{"formula": "monoclinic AuSn4InSb4", "sg": "P2, no. 3", "case": "at 3 GPa", "xc": "PBEsol", "density of states within about 0.2 eV of the Fermi energy [states/eV per atom]": 0.482}